{"compound": "AcTe", "space_group": "Fm-3m", "method": "r2SCAN+rVV10", "net magnetic moment [μB/atom]": 0.0}
{"compound": "Bi4As8O17", "space_group": "Pc", "method": "r2SCAN+rVV10", "net magnetic moment [μB/atom]": 0.0}
{"compound": "SrPbV2O8", "space_group": "C2/c", "method": "r2SCAN+U", "net magnetic moment [μB/atom]": 0.0}
{"compound": "Zn2PSe2S", "space_group": "C2/m", "method": "HSE06 hybrid DFT", "net magnetic moment [μB/atom]": 0.0}
{"compound": "Ta3Zr2La2NaS10", "space_group": "Cm", "method": "r2SCAN meta-GGA", "net magnetic moment [μB/atom]": 0.0}
{"compound": "InPd4NiAs", "space_group": "P4/mmm", "method": "r2SCAN meta-GGA", "net magnetic moment [μB/atom]": 0.0}
{"compound": "CrSn4O11", "space_group": "P-1", "method": "r2SCAN+rVV10", "net magnetic moment [μB/atom]": 0.0}
{"compound": "V3CS", "space_group": "Cmcm", "method": "r2SCAN meta-GGA", "net magnetic moment [μB/atom]": 0.0}
{"compound": "Bi12SbO20", "space_group": "I23", "method": "r2SCAN+rVV10", "remark": "the magnetic order is undecided", "net magnetic moment [μB/atom]": 0.0}
{"compound": "Be9Zn3As4Te6", "space_group": "C222", "method": "r2SCAN meta-GGA", "net magnetic moment [μB/atom]": 0.0}
{"compound": "Pt2IrRu3Ni", "space_group": "Pnma", "method": "r2SCAN meta-GGA", "remark": "the magnetic order is undecided", "net magnetic moment [μB/atom]": 0.2}
{"compound": "FeRh3Zn2", "space_group": "P-3m1", "method": "r2SCAN meta-GGA", "net magnetic moment [μB/atom]": 0.0}
{"compound": "brannerite-type V2MgO6", "space_group": "C2/m", "method": "r2SCAN+U+rVV10", "net magnetic moment [μB/atom]": 0.0}
{"compound": "Pb3Y4F18", "space_group": "I-43m", "method": "r2SCAN meta-GGA", "net magnetic moment [μB/atom]": 0.0}
{"compound": "Zr13Nb3N16", "space_group": "Pm-3m", "method": "r2SCAN meta-GGA", "net magnetic moment [μB/atom]": 0.0}
{"compound": "V4O9", "space_group": "C2/m", "method": "r2SCAN meta-GGA", "remark": "the magnetic order is undecided", "net magnetic moment [μB/atom]": 0.2}
{"compound": "TaSr3As3O", "space_group": "Pnma", "method": "r2SCAN+rVV10", "net magnetic moment [μB/atom]": 0.0}
{"compound": "beta-NaFeO2-type MgSiN2", "method": "r2SCAN+rVV10", "net magnetic moment [μB/atom]": 0.0}
{"compound": "Th2Al16Cu12TlNaO48", "space_group": "Cmmm", "method": "r2SCAN meta-GGA", "net magnetic moment [μB/atom]": 0.0}
{"compound": "Th2K2As3", "space_group": "R-3m", "method": "rev-vdW-DF2", "net magnetic moment [μB/atom]": 0.0}
{"compound": "BeO", "space_group": "P42/mnm", "method": "r2SCAN meta-GGA", "net magnetic moment [μB/atom]": 0.0}
{"compound": "CdGeN2", "space_group": "I-42d", "method": "HSE06 hybrid DFT", "net magnetic moment [μB/atom]": 0.0}
{"compound": "2H-AlN", "method": "r2SCAN+rVV10", "net magnetic moment [μB/atom]": 0.0}
{"compound": "Ca5Sn2As6", "space_group": "Pbam", "method": "r2SCAN meta-GGA", "net magnetic moment [μB/atom]": 0.0}
{"compound": "BaZnO2", "space_group": "Cmcm", "method": "HSE06 hybrid DFT", "net magnetic moment [μB/atom]": 0.0}
{"compound": "Cu3HfTa3O12", "space_group": "R3", "method": "r2SCAN meta-GGA", "remark": "the magnetic order is undecided", "net magnetic moment [μB/atom]": 0.1}
{"compound": "Ga3BAs4", "space_group": "I-42m", "method": "r2SCAN meta-GGA", "net magnetic moment [μB/atom]": 0.0}
{"compound": "TaMgYCaO6", "space_group": "Pc", "method": "r2SCAN meta-GGA", "net magnetic moment [μB/atom]": 0.0}
{"compound": "CrVO4-type GaPO4", "space_group": "Cmcm", "method": "r2SCAN meta-GGA", "net magnetic moment [μB/atom]": 0.0}
{"compound": "Zr6Cu4N6Se5", "space_group": "R-3m", "method": "r2SCAN meta-GGA", "net magnetic moment [μB/atom]": 0.0}
{"compound": "In2CdLi4GeTe2S6", "space_group": "P2", "method": "r2SCAN meta-GGA", "net magnetic moment [μB/atom]": 0.0}
{"compound": "Zr2Y6LaNaN10", "space_group": "P-6m2", "method": "r2SCAN meta-GGA", "net magnetic moment [μB/atom]": 0.0}